DFT results

Crystal; Symmetry; Case; Method; Remark; Result
B-diniobium pentoxide; #15; substitutional Mo impurity at the Nb site, in the growth that favours it most; r2SCAN with HSE06 band edges; further charges may be stable; "formation energy (charge +1, Fermi level at VBM) -2.52 eV; formation energy (charge 0, Fermi level at VBM) 0.60 eV; formation energy (charge -1, Fermi level at VBM) 4.14 eV; formation energy (charge -2, Fermi level at VBM) 7.64 eV"
Ni2Sc2O7; Fd-3m; Ni vacancy, in equilibrium with the phases into which the crystal would decompose; r2SCAN with HSE06 band edges; -; "formation energy (charge +4, Fermi level at VBM) 1.93 eV; formation energy (charge +3, Fermi level at VBM) 2.75 eV"
BaZn(CO₃)F₂; #176; substitutional Cl impurity at the O site, in the growth that favours it most; r2SCAN with HSE06 band edges; further charges may be stable; formation energy (charge +1, Fermi level at VBM) -0.38 eV
barium lanthanum bismuth oxide (Ba₂LaBiO₆); #12; Bi antisite on the La site, in the growth that favours it most; r2SCAN with HSE06 band edges; further charges may be stable; formation energy (charge 0, Fermi level at VBM) 0.05 eV
cadmium zinc oxide (Cd₃ZnO₄); #31; Cd interstitial, in the growth that favours it most; r2SCAN with HSE06 band edges; further charges may be stable; "formation energy (charge +2, Fermi level at VBM) -2.06 eV; formation energy (charge +1, Fermi level at VBM) -0.80 eV; formation energy (charge 0, Fermi level at VBM) 0.49 eV"
scheelite strontium tungsten oxide; -; W interstitial, in the growth that favours it most; r2SCAN with HSE06 band edges; further charges may be stable; formation energy (charge +1, Fermi level at VBM) 0.96 eV
GaAl4P5; Imm2; Gd on Ga's site, in the growth that favours it most; r2SCAN with HSE06 band edges; -; formation energy (charge 0, Fermi level at VBM) 2.31 eV
NaW₂O₅(AsO₄); #19; As antisite on the W site, site 4a at 0.11 0.11 0.65, in the growth that favours it most; r2SCAN with HSE06 band edges; further charges may be stable; "formation energy (charge +2, Fermi level at VBM) -0.37 eV; formation energy (charge 0, Fermi level at VBM) 1.99 eV; formation energy (charge -1, Fermi level at VBM) 3.71 eV"
AcSF; P4/nmm; Ac vacancy, in the growth that favours it most; r2SCAN with HSE06 band edges; further charges may be stable; formation energy (charge +3, Fermi level at VBM) 0.74 eV
calcium tin fluoride (CaSnF₆); #225; F interstitial, in the growth that favours it most; r2SCAN with HSE06 band edges; -; formation energy (charge +1, Fermi level at VBM) 0.77 eV
barium tin niobium oxide (Ba₆SnNb₄O₁₈); #166; substitutional Ti impurity at the Nb site, site 6c at 0 0 0.28, in the growth that favours it most; r2SCAN with HSE06 band edges; -; formation energy (charge -1, Fermi level at VBM) 2.46 eV
alpha-Ga₄GeO₈; -; O interstitial, in the growth that favours it most; r2SCAN with HSE06 band edges; -; formation energy (charge +2, Fermi level at VBM) 1.10 eV
Rh2O3(II)-type diindium trioxide; -; substitutional Cl impurity at the O site, site 8d at 0.15 0.39 0.4, in the growth that favours it most; r2SCAN with HSE06 band edges; further charges may be stable; formation energy (charge +1, Fermi level at VBM) -1.12 eV
rutile tin(IV) oxide; -; Si at an interstitial site, in the growth that favours it most; r2SCAN with HSE06 band edges; further charges may be stable; formation energy (charge +2, Fermi level at VBM) -0.71 eV
Bi7Nb3O18; P1; Nb on Bi's site, site 1a at 0.62 0.8 0.62, in the growth that favours it most; r2SCAN with HSE06 band edges; further charges may be stable; formation energy (charge +2, Fermi level at VBM) -3.12 eV
magnesium mercury telluride (Mg₂HgTe₃); #9; H at an interstitial site, in the growth that favours it most; r2SCAN+rVV10 with HSE06 band edges; -; formation energy (charge +1, Fermi level at VBM) 0.58 eV
strontium zinc palladium oxide (Sr₃ZnPdO₆); #167; O vacancy, in the growth that favours it most; r2SCAN with HSE06 band edges; -; formation energy (charge -2, Fermi level at VBM) 7.67 eV
BaZnO₂ (barium zinc oxide); #152; Zn interstitial, in the growth that favours it most; r2SCAN with HSE06 band edges; further charges may be stable; "formation energy (charge +2, Fermi level at VBM) -3.15 eV; formation energy (charge 0, Fermi level at VBM) 2.71 eV"
K₂ZrSi₃O₉; #176; substitutional Nb impurity at the Zr site, in the growth that favours it most; r2SCAN with HSE06 band edges; -; "formation energy (charge +1, Fermi level at VBM) -4.34 eV; formation energy (charge 0, Fermi level at VBM) 0.16 eV; formation energy (charge -1, Fermi level at VBM) 5.87 eV; formation energy (charge -2, Fermi level at VBM) 12.84 eV"
wolframite-type gallium orthotantalate; -; substitutional Cl impurity at the O site, site 4g at 0.23 0.11 0.92, in the growth that favours it most; r2SCAN with HSE06 band edges; -; formation energy (charge +1, Fermi level at VBM) -1.14 eV
Sr₂BN₂F; #62; N antisite on the B site, in the growth that favours it most; r2SCAN with HSE06 band edges; further charges may be stable; "formation energy (charge +2, Fermi level at VBM) -1.10 eV; formation energy (charge +1, Fermi level at VBM) 0.21 eV; formation energy (charge 0, Fermi level at VBM) 1.50 eV"
lanthanum tungsten oxide (La₂W₂O₉); #2; substitutional vanadium impurity at the W site, site 2i at 0.34 0.35 0.8, in the growth that favours it most; r2SCAN with HSE06 band edges; -; formation energy (charge +1, Fermi level at VBM) 0.18 eV
bismuth indium sulfide (BiInS₃); #11; Bi interstitial, in the growth that favours it most; r2SCAN+rVV10 with HSE06 band edges; further charges may be stable; "formation energy (charge +2, Fermi level at VBM) -1.28 eV; formation energy (charge +1, Fermi level at VBM) 0.00 eV"
lithium rhenium oxide (Li₅ReO₆); #12; substitutional Mo impurity at the Re site, in the growth that favours it most; r2SCAN with HSE06 band edges; -; formation energy (charge -1, Fermi level at VBM) 2.59 eV